hydroxyl-covered (-111) face of monoclinic-phase HfO2 with 2.3 singly coordinated and 2.3 bridging OH species per nm², reaction MoCl5 → MoCl4* + Cl* at a full inhibitor layer of aniline (bound by aniline + OH* → C6H6N* + H2O; 4.6 per nm²), 10 Pa gas pressure, 1.31 nm² cell
functional: transition-state theory on r2SCAN+rVV10
remark: not checked against measurements; from a constrained structure, not a true saddle; with estimated vibrations
log10 of the prefactor of the reaction from the adsorbed state in s⁻¹ at 400 °C: 12.0
log10 of the surface reaction rate constant relative to the adsorbed state, k in s⁻¹, T = 400 °C: -32.9